Simulation summary

crystal	space group	case	method	remark	result
LaInO	P4/nmm	-	r²SCAN+D4	doubtful	D(E) averaged from about 0.2 eV below to about 0.2 eV above EF 0.434 states/eV per atom
InGa₄AlP₆	Pmm2	point defect Al(Ga)⁰ (site 4 of 4), 24-atom cell, from the pure elements	r²SCAN+rVV10	-	formation energy E_f -0.43 eV